Simulation summary

Formula & Space group & System & Theory & Remark & Result \\
\hline
TaRu2Ag intermetallic & Fm-3m, No. 225 & under 20 GPa & DFT-PBEsol & - & electronic density of states near the Fermi level (within about 0.2 eV) 1.182 states/eV per atom; average band velocity magnitude at EF 3.396 10⁵ m/s \\
hafnium zirconium vanadium silicide (HfZrV2Si4) & Pmm2, No. 25 & under 2.5 GPa & DFT-PBEsol & - & electronic density of states near the Fermi level (within about 0.2 eV) 0.496 states/eV per atom \\
delta-SnAu & P6_3/mmc, No. 194 & biaxially strained by -1.5% in the (11-20) plane & DFT-PBE & - & electronic density of states near the Fermi level (within about 0.2 eV) 0.328 states/eV per atom; average band velocity magnitude at EF 11.37 10⁵ m/s \\
NaTl intermetallic & Fd-3m, No. 227 & biaxially strained by +2% in the (110) plane & DFT-PBEsol & - & electronic density of states near the Fermi level (within about 0.2 eV) 0.437 states/eV per atom; average band velocity magnitude at EF 6.380 10⁵ m/s \\
barium strontium mercury phosphide (BaSrHgP2) & P3m1, No. 156 & lattice fixed to that of BaSrHgAs2 & DFT (LDA) & doubtful & electronic density of states near the Fermi level (within about 0.2 eV) 0.149 states/eV per atom \\
PtPdCo4 intermetallic & R-3m, No. 166 & - & rSCAN & - & electronic density of states near the Fermi level (within about 0.2 eV) 0.943 states/eV per atom; spin polarisation in the vicinity of the Fermi level -73.80 %; largest single-site spin moment (m_max) 2.076 μB \\
BeAl intermetallic & R-3m, No. 166 & - & revPBE & - & electronic density of states near the Fermi level (within about 0.2 eV) 0.285 states/eV per atom; average band velocity magnitude at EF 12.91 10⁵ m/s; structural energy difference relative to the P-6m2 form -77.14 meV/atom \\
ScVPt2 intermetallic & Amm2, No. 38 & - & DFT-PBEsol & - & electronic density of states near the Fermi level (within about 0.2 eV) 0.836 states/eV per atom; average band velocity magnitude at EF 2.528 10⁵ m/s \\
FeHfLaKO6 & F-43m, No. 216 & - & MS2 & - & electronic density of states near the Fermi level (within about 0.2 eV) 0.347 states/eV per atom; spin polarisation in the vicinity of the Fermi level -100 %; largest single-site spin moment (m_max) 1.566 μB \\
Li2AuSn & F-43m & on the lattice of Li2AuGe & r²SCAN+D3(BJ) & - & electronic density of states near the Fermi level (within about 0.2 eV) 0.211 states/eV per atom; average band velocity magnitude at EF 11.91 10⁵ m/s \\
rhombohedral Sb & - & biaxially strained by -2.25% in the (10-10) plane & DFT-PBE & doubtful: the k-mesh, or the interpolation on it, may be too coarse & electronic density of states near the Fermi level (within about 0.2 eV) 0.106 states/eV per atom \\
Fe7Co intermetallic & Im-3m, No. 229 & - & DFT-PBE & - & electronic density of states near the Fermi level (within about 0.2 eV) 0.847 states/eV per atom; spin polarisation in the vicinity of the Fermi level 31.34 %; largest single-site spin moment (m_max) 2.400 μB \\